Computed values

At the DFT (r2SCAN) level, BiPd14Ca (P4/mmm, no. 123) shows a density of states at the Fermi energy of 1.13 per eV per atom.